Calculated properties

## SnSiO4(010) slab (space group Cmmm, No. 65), 6.4 Å slab
HSE06@PBE results
CBM depth below vacuum: 5.3 eV

## SnGe3 (space group C2/m), (001) surface, 14.3 Å film, hydrogen-capped
r2SCAN results
CBM depth below vacuum: 4.0 eV